## SrBiOsO₆ [P-31c, no. 163]
r2SCAN meta-GGA results
states at Fermi level with spin-orbit coupling: 0.37 per eV per atom

## MgHfRuIr [F-43m, no. 216]
r2SCAN meta-GGA results
absorption of a small sphere in water (400 to 700 nm): 16 μm²/μm³
absorption of a small sphere in water (700 to 1350 nm): 7.0 μm²/μm³

## Mg₂NbN₃ [Cmc2₁, no. 36]
r2SCAN shifted to the HSE06 gap results
refractive index at long wavelengths: 2.30
electronic permittivity: 5.27
refractive index at 589 nm: 2.38
birefringence at long wavelengths: 0.098
birefringence at 589 nm: 0.107
Abbe number: 21

## Fe2Ni9Ag [P4/mmm]
r2SCAN meta-GGA results
net magnetic moment: 1.0 μB per atom

## La₂Ir₃CuSn₄ [P-4m2, no. 115]
r2SCAN meta-GGA results
formation energy: -0.6 eV per atom

## La₂NbIr₄Ge₃ [P-4m2, no. 115]
r2SCAN meta-GGA results
states at the Fermi level per eV per atom of its element (La 5d): 0.87
states at the Fermi level per eV per atom of its element (La 4f): 0.12
states at the Fermi level per eV per atom of its element (Nb 4d): 2.08
states at the Fermi level per eV per atom of its element (Ir 5d): 0.43
states at the Fermi level per eV per atom of its element (Ge 4s): 0.036
states at the Fermi level per eV per atom of its element (Ge 4p): 0.29

## NiPt₃ [Pnma, no. 62]
r2SCAN meta-GGA results
states at Fermi level with spin-orbit coupling: 0.99 per eV per atom
cohesive energy with spin-orbit coupling: 5.04 eV/atom

## Ba2PtUS6 [I4/m]
r2SCAN+rVV10 results
theoretical least direct gap: 0.88 eV
theoretical band gap with spin-orbit coupling: 0.59 eV

## Mn₃Pt₁₂In [P4/mmm, no. 123]
r2SCAN meta-GGA results
nearest neighbours (Mn–Pt): 2.75 Å
nearest neighbours (Pt–Pt): 2.76 Å
nearest neighbours (Pt–In): 2.78 Å

## Y₂InTe₄ [Fd-3m, no. 227]
r2SCAN+rVV10 results
interband ε2 (0.5 eV): 0.74
interband ε2 (0.75 eV): 0.10
interband ε2 (1 eV): 3.7
interband ε2 (1.25 eV): 4.5
interband ε2 (1.5 eV): 2.7
interband ε2 (2 eV): 2.7

## CoMnS4 [P21/c]
r2SCAN meta-GGA results
mean Bader basin volume (Co): 10.7 Å³
mean Bader basin volume (Mn): 11.0 Å³
mean Bader basin volume (S): 19.6 Å³

## La₅ScMg₄ [P4/mmm, no. 123]
r2SCAN meta-GGA results
mean Bader basin volume (La): 32.9 Å³
mean Bader basin volume (Sc): 32.8 Å³
mean Bader basin volume (Mg): 29.6 Å³

## Sc₃Zr₂Fe₂ [C2/m, no. 12]
r2SCAN meta-GGA results
net magnetic moment: 0.0 μB per atom

## Sr₂CaAu₂ [P4/mbm, no. 127]
r2SCAN meta-GGA results
mean Bader charge (Sr): 1.29 e
mean Bader charge (Ca): 0.82 e
mean Bader charge (Au): -1.70 e

## CaMg₁₂ [I4/mmm, no. 139]
r2SCAN meta-GGA results
interband ε2 (3 eV): 3.2
interband ε2 (5 eV): 0.88

## SrCaZnP₂ [Cmc2₁, no. 36]
r2SCAN meta-GGA results
distance to the next valence band: 0.03 eV

## BaMgIn11 [C2/m]
r2SCAN meta-GGA results
shear modulus: 7.8 GPa
Young's modulus: 21.9 GPa
Poisson ratio: 0.41
density: 6.59 g/cm³
hydrostatic bulk modulus: 38.4 GPa
universal anisotropy index: 1.0

## CsCdBr₂F [P4/mmm, no. 123]
r2SCAN+rVV10 shifted to the HSE06 gap results
refractive index at 589 nm (across c): 1.91
refractive index at 589 nm (along c): 1.77

## Li2SrVCl6 [R3]
r2SCAN+U results
electron mass (in the ab plane): 11 m_e
electron mass (along c): 9.0 m_e

## GaRhF₆ [R-3, no. 148]
r2SCAN meta-GGA results
mean electron effective mass: 2.80 electron masses

## Hf₂NbPd [P4/mmm, no. 123]
r2SCAN meta-GGA results
states at Fermi level with spin-orbit coupling: 0.82 per eV per atom

## Sr₂PbMnCl₈ [P2/m, no. 10]
r2SCAN+U+rVV10 results
net magnetic moment: 0.0 μB per atom

## NH₄BH₄ [Pma2, no. 28]
r2SCAN+rVV10 results
theoretical least direct gap: 6.07 eV

## Hf2MnIr [P4/mmm]
r2SCAN meta-GGA results
electrons per atom (filled shells, Hf 5d): 3.0
band centre from the Fermi level (filled shells, Hf 5d): -2.74 eV
electrons per atom (filled shells, Mn 3d): 6.0
band centre from the Fermi level (filled shells, Mn 3d): -1.11 eV
electrons per atom (filled shells, Ir 5d): 7.9
band centre from the Fermi level (filled shells, Ir 5d): -3.71 eV